rev-vdW-DF2 gives the band of the Si-O stretch of OH bonded to Si (3 modes per cell) at the reacting site before the step O-H* + HfCl4 → O-HfCl3* + HCl on β-Si3N4(0001) with 6.0 OH and 6.0 NH per nm² (1.5 nm² cell) (remark: such values missed their lab check in r2SCAN+rVV10) an ω$_{harm}$ (intensity-weighted mean) of 882 1/cm.
rev-vdW-DF2 gives the band of the antisymmetric Al-O stretch of OH bonded to three Al (mixed with the bend of OH bonded to Al; motion of the slab's own bonds; 9 modes per cell) on hydroxylated α-Al$_{2}$O$_{3}$(0001) slab bearing 5.1 terminal and 5.1 bridged OH per square nanometer of surface (cell area 1.4 nm²) (remark: such values missed their lab check in r2SCAN+rVV10) an ω$_{harm}$ (intensity-weighted mean) of 616 1/cm.
r²SCAN+rVV10 gives the band of the bend of OH bonded to Al and In (the higher in wavenumber of 2 such; one mode per cell) at the reacting site after the step O-H* + AlMe3 → O-AlMe2* + CH4 on amorphous InGaZnO$_{4}$ with a surface OH density of 6.9 nm⁻² (cell area 1.2 nm²) (remark: such values missed their lab check in r2SCAN+rVV10; one small patch, and a learned potential made the glass; the product may have lower forms) a wave number (harmonic) of 815 1/cm.
PBEsol gives the band of the symmetric N-H stretch of weakly hydrogen-bonded NH2 bonded to two Hf (2 modes per cell) at the reacting site after the step N-H* + HfCl4 → N-HfCl3* + HCl on aminated monoclinic HfO$_{2}$(001) with 3.8 bridging NH$_{2}$ and 3.8 bridging OH per nm² (cell area 1.1 nm²) (remark: such values missed their lab check in r2SCAN+rVV10; the product may have lower forms) an ω$_{harm}$ (intensity-weighted mean) of 3338 1/cm.
r2SCAN predicts that the N–Sn complex ($\mathrm{N_{As}}$–$\mathrm{Sn_{Ga}}$) in cubic gallium monoarsenide (charge 0, C3v symmetry, local vibrational mode: the highest of 2, 2-fold degenerate) has a wave number within the harmonic approximation of 476 1/cm, an ω$_{harm}$ (64-site cell, 1 k-point) of 462 1/cm and a harmonic LVM frequency (defect nitrogen as ¹⁵N instead of ¹⁴N) of 461 1/cm.
HSE06 at r²SCAN's lattice gives the Zr–H complex ($\mathrm{Zr_{Al}}$–$\mathrm{H_{i}}$) in wurtzite aluminium nitride (charge 0, Cs symmetry, local vibrational mode: the 2nd highest of 3) a wave number within the harmonic approximation of 1452 1/cm.
r2SCAN predicts that the P–vacancy complex ($\mathrm{P_{Si}}$–$\mathrm{V_{Si}}$) in hafnon (hafnium(IV) silicate) (charge -3, C1 symmetry, local vibrational mode: the only one) (remark: its lab check passed, but had no case like this; the structure may be metastable in r2SCAN; may lie within the host's longitudinal optical band) has a wave number within the harmonic approximation of 1155 1/cm.
HSE06 at r²SCAN's lattice gives Si on In's site next to Si on In's site in bixbyite In2O3 (space group Ia-3) (charge +2, C1 symmetry, local vibrational mode: the highest of 8 found about its light atoms, mainly a stretch of O-Si) (remark: its lab check passed, but had no case like this; further local modes may be missing) a wave number within the harmonic approximation of 862 1/cm.
PBEsol gives the band of the torsion of NH2 bonded to Ga (mixed with the Ga-N stretch of NH2 bonded to Ga; the 2nd highest in wavenumber of 4 such; one mode per cell) on GaN(0001) slab with its topmost Ga atoms present as 75% Ga–NH$_{2}$ and 25% Ga–NH$_{3}$ (cell area 1.0 nm²) (remark: the slab has an unscreened polarization field) a wave number (harmonic) of 512 1/cm.
PBEsol predicts that the band of the bend of OH bonded to Si (mixed with the Si-O stretch of OH bonded to Si; motion of the slab's own bonds; 5 modes per cell) at the reacting site after the step O-SiMe3* + Si2Cl6 → O-Si(SiCl3)Cl2* + SiMe3Cl (earlier: SiMe3(NMe2) binds at O-H and loses NMe2 as HNMe2; SiCl3 = trichlorosilyl) on alpha-cristobalite SiO$_{2}$ (101) surface carrying 4.9 × 10¹⁴ single silanols/cm² (cell area 1.6 nm²) (remark: such values missed their lab check in r2SCAN+rVV10; the product may have lower forms) has an ω$_{harm}$ (intensity-weighted mean) of 870 1/cm.
HSE06 at r²SCAN's lattice predicts that B substituting for Mg ($\mathrm{B_{Mg}}$) in rock-salt magnesium monoxide (charge -1, C4v symmetry, local vibrational mode: the only one, mainly a stretch of O-B) (remark: its lab check passed, but had no case like this) has a wave number within the harmonic approximation of 1136 1/cm.
rev-vdW-DF2 predicts that the band of the symmetric C-H stretch of CH3 bonded to Si (one mode per cell) at the reacting site after the step SiMe3* → SiMe2* + Me* (earlier: SiMe3(NMe2) dissociates at its bond to NMe2) on pristine Ru(0001) slab (cell area 1.0 nm²) (remark: such values missed their lab check in r2SCAN+rVV10; the product may have lower forms) has a wave number (harmonic) of 2921 1/cm.
r²SCAN+rVV10 predicts that the band of the rock of CH3 bonded to Mo and Si (mixed with the rock of CH3 bonded to Si; the highest in wavenumber of 3 such; one mode per cell) at the reacting site after the step SiHMe3 → SiMe3* + H* on bare Mo(110) (1.1 nm² cell) (remark: such values missed their lab check in r2SCAN+rVV10; the product may have lower forms) has a wave number (harmonic) of 848 1/cm and a harmonic frequency of the deuterated isotopologue (D replacing H) of 685 1/cm.
PBEsol at r²SCAN's lattice gives the Be–H complex ($\mathrm{Be_{Ga}}$–$\mathrm{H_{i}}$) in CuAu-I ordered InGaAs$_{2}$ (In and Ga in alternate (001) planes (the real alloy is mostly random), charge 0, Cs symmetry, local vibrational mode: the highest of 6, mainly a stretch of As-H) (remark: the cell may be too small) an ω$_{harm}$ (64-site cell, 1 k-point) of 1884 1/cm.
rev-vdW-DF2 predicts that the band of the symmetric Ir-Si stretch of SiH bonded to three Ir (mixed with the bend of IrH bonded to 9 Ir and Si; 2 modes per cell) at the reacting site after the step SiH2Cl* → SiH2* + Cl* (earlier: SiH2Cl2 dissociates at its bond to Cl) on pristine Ir(111) slab (cell area 1.0 nm²) (remark: such values missed their lab check in r2SCAN+rVV10; one H had left the Si atom beforehand, which the equation doesn't show; the product may have lower forms) has an ω$_{harm}$ (intensity-weighted mean) of 442 1/cm.
r²SCAN+rVV10 predicts that the band of the bend of SiH bonded to three Si (10 modes per cell) at the reacting site before the step Si-H* + MoOCl4 → Si-MoOCl3* + HCl on H-passivated Si(100)-2×1 surface made up of H–Si–Si–H dimers (cell area 1.2 nm²) has an ω$_{harm}$ (intensity-weighted mean) of 619 1/cm and a harmonic frequency of the deuterated isotopologue (D replacing H) of 457 1/cm.